DFT results

With r2SCAN+D3(BJ), we obtain for TaW3Se8 (Pmm2) (+0.8% biaxial strain in the (010) plane) a largest W–ligand distance in the first coordination shell of 2.546 Å and a strain perpendicular to the (010) plane of -0.332 %.